DFT results

At the rVV10 level, C4H15B11Br6Ge (space group P-1, triclinic) shows a ΔE_f of -0.3 eV per atom.
According to r2SCAN, In4B2As5Sb (space group P3m1, trigonal) has a ΔE_f of 0.1 eV per atom.